* amorphous In-Zn-O with In:Zn = 5:1, O atom (bonded to 2 In and 1 Zn; to 3 In and 1 Zn without the defect; 3.21 Å from the defect) at an O vacancy with one H 2.8 Å away (charge -1; as H on metal; the missing O was bonded to 2 In and 1 Zn; the metals nearest to the vacant site are In at 1.8 Å, Zn at 1.9 Å, In at 2.5 Å, Zn at 2.7 Å and In at 3.6 Å): r2SCAN (remark: such values missed their lab check; a learned potential made the glass; it may ionize in a larger cell; metals trap two of the electrons, and in HSE06 such forms are almost never as stable as charge +1) quadrupole coupling C_Q of ¹⁷O 3.37 MHz, field-gradient asymmetry η 0.73
* amorphous In-Ga-O with In:Ga = 1:2, O atom (bonded to 1 In and 2 Ga; 3.11 Å from the defect) at an O vacancy (charge 0; the missing O was bonded to 1 In and 2 Ga; nearest metals In at 1.7 Å, Ga at 1.8 Å, Ga at 2.8 Å, Ga at 3.1 Å and In at 3.3 Å): r2SCAN (remark: such values missed their lab check; a learned potential made the glass; includes a lasting rearrangement of the glass) quadrupole coupling C_Q of ¹⁷O 4.98 MHz, field-gradient asymmetry η 0.56
* amorphous In-Zn-O with In:Zn = 1:3, O atom (bonded to 1 In and 3 Zn; 3.19 Å from the defect) at an O vacancy (charge 0; the missing O was bonded to 2 In and 2 Zn; nearest metals Zn at 1.8 Å, In at 2.2 Å, In at 2.2 Å, Zn at 2.4 Å and Zn at 3.1 Å): HSE06 on r2SCAN geometries (remark: such values missed their lab check; a learned potential made the glass; it may ionize in a larger cell; the sign means little, as η is near 1) quadrupole coupling C_Q of ¹⁷O -2.04 MHz
* amorphous 1:1:2 indium-gallium-zinc oxide, O atom (bonded to 1 Ga and 2 Zn; 3.89 Å from the defect) at interstitial H (charge -1; as a hydroxyl; nearest metals Zn at 2.5 Å, Ga at 2.5 Å, Zn at 2.6 Å, Ga at 2.7 Å and Zn at 2.8 Å): HSE06 on r2SCAN geometries (remark: such values missed their lab check; a learned potential made the glass; metals trap two of the electrons, and in HSE06 such forms are almost never as stable as charge +1; includes a lasting rearrangement of the glass) quadrupole coupling C_Q of ¹⁷O 4.43 MHz
* amorphous In-Ga-Zn oxide (In:Ga:Zn = 1:3:6), O atom (bonded to 1 In and 3 Zn; 2.61 Å from the defect) at interstitial H (charge +1; as a hydroxyl; nearest metals Zn at 2.4 Å, Zn at 2.4 Å, Zn at 2.5 Å, In at 2.8 Å and Ga at 2.8 Å): HSE06 on r2SCAN geometries (remark: such values missed their lab check; a learned potential made the glass; includes a lasting rearrangement of the glass) quadrupole coupling C_Q of ¹⁷O 2.70 MHz
* amorphous In-Zn-O with In:Zn = 1:5, O atom (bonded to 2 In and 2 Zn; 3.60 Å from the defect) at an O vacancy (charge +2; the missing O was bonded to 1 In and 3 Zn; nearest metals Zn at 2.4 Å, Zn at 2.5 Å, Zn at 2.7 Å, Zn at 3.1 Å and In at 3.1 Å): HSE06 on r2SCAN geometries (remark: such values missed their lab check; a learned potential made the glass; includes a lasting rearrangement of the glass) quadrupole coupling C_Q of ¹⁷O -1.86 MHz
* amorphous In-Ga-Zn oxide (In:Ga:Zn = 1:1:4), O atom (bonded to 1 In and 3 Zn at 1.95 to 2.48 Å), defect-free, quenched sample 6: r2SCAN with semicore states (remark: such values missed their lab check; a learned potential made the glass) quadrupole coupling C_Q of ¹⁷O -1.77 MHz
* amorphous 1:2:1 indium-gallium-zinc oxide, O atom (bonded to 1 In, 1 Ga and 1 Zn; to 1 In and 2 Ga without the defect; 3.70 Å from the defect) at interstitial H (charge -1; as a hydroxyl; nearest metals Zn at 2.3 Å, Ga at 2.6 Å, In at 2.7 Å, In at 2.7 Å and In at 2.8 Å): HSE06 on r2SCAN geometries (remark: such values missed their lab check; a learned potential made the glass; metals trap two of the electrons, and in HSE06 such forms are almost never as stable as charge +1; includes a lasting rearrangement of the glass) quadrupole coupling C_Q of ¹⁷O 5.79 MHz
* amorphous Ga-Zn-O with Ga:Zn = 1:1, O atom (bonded to 1 Ga and 2 Zn at 1.80 to 1.94 Å), pristine, quenched model 3: LAK on r2SCAN geometries (remark: such values missed their lab check; a learned potential made the glass) quadrupole coupling C_Q of ¹⁷O 4.86 MHz
* amorphous 2:3:1 indium-gallium-zinc oxide, O atom (neighbours Ga at 1.86 Å (which has 4 O), In at 2.04 Å (5 O), In at 2.31 Å (5 O); 1.98 Å from the defect) at an O vacancy (charge +2; the missing O was bonded to 1 In and 2 Ga; nearest metals Ga at 2.2 Å, In at 2.2 Å, Ga at 2.8 Å, Zn at 3.0 Å and In at 3.1 Å): HSE06 on r2SCAN geometries (remark: such values missed their lab check; a learned potential made the glass) quadrupole coupling C_Q of ¹⁷O 6.96 MHz, field-gradient asymmetry η 0.10
* amorphous In-Zn oxide (In:Zn = 2:1), O atom (bonded to 3 In; to 4 In without the defect; 2.69 Å from the defect) at an O vacancy holding one H (charge -1; as H on metal; the missing O was bonded to 3 In; nearest metals In at 1.8 Å, In at 2.0 Å, In at 3.0 Å, In at 3.5 Å and Zn at 3.5 Å): r2SCAN (remark: such values missed their lab check; a learned potential made the glass; it may ionize in a larger cell; metals trap two of the electrons, and in HSE06 such forms are almost never as stable as charge +1; includes a lasting rearrangement of the glass; the sign means little, as η is near 1) quadrupole coupling C_Q of ¹⁷O -5.55 MHz, field-gradient asymmetry η 0.95
* Ga2O3 in the amorphous state, O atom (of a hydroxyl; neighbours Ga at 1.91 Å (which has 3 O), Ga at 2.00 Å (5 O); H at 0.963 Å; 0.96 Å from the defect) at interstitial H (charge -1; as a hydroxyl; nearest metals Ga at 2.5 Å, Ga at 2.6 Å, Ga at 3.1 Å, Ga at 3.1 Å and Ga at 3.2 Å): r2SCAN (remark: such values missed their lab check; a learned potential made the glass; metals trap two of the electrons; includes a lasting rearrangement of the glass) quadrupole coupling C_Q of ¹⁷O -7.03 MHz, field-gradient asymmetry η 0.45
* amorphous 10:1:1 indium-gallium-zinc oxide, O atom (bonded to 2 In and 1 Zn; 2.80 Å from the defect) at interstitial H (charge -1; as H on metal; nearest metals In at 1.8 Å, Zn at 2.2 Å, In at 2.8 Å, In at 3.2 Å and In at 3.2 Å): r2SCAN (remark: such values missed their lab check; a learned potential made the glass; usually not the lowest form at this charge; includes a lasting rearrangement of the glass) quadrupole coupling C_Q of ¹⁷O 4.98 MHz, field-gradient asymmetry η 0.41
* amorphous In-Ga-O with In:Ga = 1:1, O atom (bonded to 2 In and 2 Ga; 2.35 Å from the defect) at an O vacancy (charge 0; the missing O was bonded to 3 In and 1 Ga; nearest metals Ga at 1.5 Å, In at 2.0 Å, In at 2.4 Å, In at 2.5 Å and Ga at 3.5 Å): r2SCAN (remark: such values missed their lab check; a learned potential made the glass) quadrupole coupling C_Q of ¹⁷O 3.49 MHz, field-gradient asymmetry η 0.26
* amorphous In-Ga-O with In:Ga = 2:1, O atom (bonded to 3 In and 1 Ga; 2.41 Å from the defect) at an O vacancy holding two H (charge 0; as two H on metals; the missing O was bonded to 1 In and 2 Ga; nearest metals Ga at 2.0 Å, Ga at 2.1 Å, In at 2.4 Å, In at 2.9 Å and Ga at 3.6 Å): HSE06 on r2SCAN geometries (remark: such values missed their lab check; a learned potential made the glass) quadrupole coupling C_Q of ¹⁷O -2.57 MHz
* amorphous 3:2:1 indium-gallium-zinc oxide, O atom (bonded to 1 In and 2 Ga; 2.57 Å from the defect) at an O vacancy holding two H (charge 0; as two H on metals; the missing O was bonded to 3 In and 1 Ga; nearest metals In at 2.1 Å, Ga at 2.2 Å, In at 2.4 Å, In at 2.4 Å and Ga at 3.7 Å): r2SCAN (remark: such values missed their lab check; a learned potential made the glass) quadrupole coupling C_Q of ¹⁷O 5.17 MHz, field-gradient asymmetry η 0.70
* amorphous In-Zn-O with In:Zn = 1:2, O atom (bonded to 3 In and 1 Zn; 3.23 Å from the defect) at an O vacancy holding two H (charge +2; as one H on metal and a hydroxyl; the missing O was bonded to 2 In and 2 Zn; nearest metals Zn at 1.9 Å, In at 2.4 Å, Zn at 2.7 Å, In at 2.7 Å and Zn at 3.1 Å): r2SCAN (remark: such values missed their lab check; a learned potential made the glass) quadrupole coupling C_Q of ¹⁷O -2.10 MHz, field-gradient asymmetry η 0.89
* amorphous Ga-Zn-O with Ga:Zn = 5:1, O atom (bonded to 3 Ga and 1 Zn; 3.32 Å from the defect) at interstitial H (charge -1; as a hydroxyl; nearest metals Ga at 2.4 Å, Zn at 2.5 Å, Zn at 2.5 Å, Ga at 2.6 Å and Ga at 2.7 Å): LAK on r2SCAN geometries (remark: such values missed their lab check; a learned potential made the glass; metals trap two of the electrons; includes a lasting rearrangement of the glass) quadrupole coupling C_Q of ¹⁷O -3.47 MHz
* amorphous In-Ga-O with In:Ga = 1:5, O atom (bonded to 3 Ga; 2.36 Å from the defect) at an O vacancy holding two H (charge 0; as two H on metals; the missing O was bonded to 3 Ga; nearest metals Ga at 2.0 Å, Ga at 2.1 Å, Ga at 2.5 Å, Ga at 3.4 Å and In at 3.5 Å): HSE06 on r2SCAN geometries (remark: such values missed their lab check; a learned potential made the glass) quadrupole coupling C_Q of ¹⁷O 5.49 MHz
* amorphous 2:1:1 indium-gallium-zinc oxide, O atom (bonded to 1 In and 2 Zn; 3.44 Å from the defect) at an O vacancy with one H 3.1 Å away (charge -1; as H on metal; the missing O was bonded to 1 Ga and 2 Zn; the metals nearest to the vacant site are Zn at 1.6 Å, Ga at 1.6 Å, Zn at 2.2 Å, Zn at 2.6 Å and In at 3.3 Å): r2SCAN (remark: such values missed their lab check; a learned potential made the glass; the structure isn't a minimum in HSE06; it may ionize in a larger cell; metals trap two of the electrons, and in HSE06 such forms are almost never as stable as charge +1) quadrupole coupling C_Q of ¹⁷O 4.65 MHz, field-gradient asymmetry η 0.52
* amorphous 2:1:2 indium-gallium-zinc oxide, O atom (bonded to 2 In and 1 Zn; 3.51 Å from the defect) at interstitial H (charge +1; as a hydroxyl; nearest metals Zn at 2.5 Å, Ga at 2.5 Å, Zn at 2.5 Å, In at 2.7 Å and In at 2.7 Å): r2SCAN (remark: such values missed their lab check; a learned potential made the glass; includes a lasting rearrangement of the glass) quadrupole coupling C_Q of ¹⁷O 3.63 MHz, field-gradient asymmetry η 0.34
* amorphous In-Ga-O with In:Ga = 3:1, O atom (bonded to 3 In and 1 Ga; 3.91 Å from the defect) at an O vacancy holding one H (charge +1; as H on metal; the missing O was bonded to 3 In and 1 Ga; nearest metals Ga at 2.0 Å, In at 2.1 Å, In at 2.2 Å, In at 2.4 Å and In at 3.6 Å): HSE06 on r2SCAN geometries (remark: such values missed their lab check; a learned potential made the glass) quadrupole coupling C_Q of ¹⁷O 1.99 MHz
* amorphous 1:4:1 indium-gallium-zinc oxide, O atom (bonded to 1 In, 1 Ga and 1 Zn at 1.83 to 2.05 Å), pristine, quenched model 5: r2SCAN with semicore states (remark: such values missed their lab check; a learned potential made the glass) quadrupole coupling C_Q of ¹⁷O 3.91 MHz
* a-InGaZnO4 at a low density of 5.24 g/cm³, O atom (bonded to 2 In and 2 Zn; 2.70 Å from the defect) at an O vacancy with one H 3.9 Å away (charge -1; as H on metal; the missing O was bonded to 2 In and 1 Ga; the metals nearest to the vacant site are In at 1.6 Å, In at 2.0 Å, In at 2.9 Å, In at 3.5 Å and Ga at 3.5 Å): r2SCAN (remark: such values missed their lab check; a learned potential made the glass; metals trap two of the electrons, and in HSE06 such forms are almost never as stable as charge +1) quadrupole coupling C_Q of ¹⁷O -2.34 MHz, field-gradient asymmetry η 0.55
* amorphous 4:2:3 indium-gallium-zinc oxide, O atom (bonded to 4 In; 3.74 Å from the defect) at an O vacancy with one H 3.4 Å away (charge -1; as H on metal; the missing O was bonded to 1 In, 1 Ga and 2 Zn; the metals nearest to the vacant site are In at 1.4 Å, In at 2.1 Å, In at 2.1 Å, Zn at 3.0 Å and Ga at 3.4 Å): r2SCAN (remark: such values missed their lab check; a learned potential made the glass; metals trap two of the electrons, and in HSE06 such forms are almost never as stable as charge +1) quadrupole coupling C_Q of ¹⁷O -1.78 MHz, field-gradient asymmetry η 0.85
* amorphous Ga-Zn-O with Ga:Zn = 2:1, O atom (bonded to 2 Ga and 1 Zn; 3.01 Å from the defect) at an O vacancy (charge +2; the missing O was bonded to 2 Ga and 1 Zn; nearest metals Zn at 1.9 Å, Ga at 1.9 Å, Ga at 3.0 Å, Zn at 3.3 Å and Ga at 3.5 Å): r2SCAN (remark: such values missed their lab check; a learned potential made the glass) quadrupole coupling C_Q of ¹⁷O 3.48 MHz, field-gradient asymmetry η 0.24
* amorphous 3:1:1 indium-gallium-zinc oxide, O atom (bonded to 3 In; 3.69 Å from the defect) at an O vacancy (charge 0; the missing O was bonded to 2 In and 2 Zn; nearest metals Zn at 1.5 Å, In at 1.9 Å, In at 2.3 Å, Zn at 2.3 Å and Zn at 3.5 Å): HSE06 on r2SCAN geometries (remark: such values missed their lab check; a learned potential made the glass; it may ionize in a larger cell) quadrupole coupling C_Q of ¹⁷O 5.48 MHz
* amorphous In-Zn-O with In:Zn = 1:1, O atom (bonded to 4 In; 3.83 Å from the defect) at interstitial H (charge +1; as a hydroxyl; nearest metals Zn at 2.5 Å, Zn at 2.5 Å, In at 2.7 Å, In at 3.0 Å and In at 3.0 Å): LAK on r2SCAN geometries (remark: such values missed their lab check; a learned potential made the glass) quadrupole coupling C_Q of ¹⁷O 2.19 MHz
* amorphous 4:1:1 indium-gallium-zinc oxide, O atom (bonded to 4 In at 2.02 to 2.52 Å), pristine, quenched model 6: LAK on r2SCAN geometries (remark: such values missed their lab check; a learned potential made the glass; the sign means little, as η is near 1) quadrupole coupling C_Q of ¹⁷O -2.63 MHz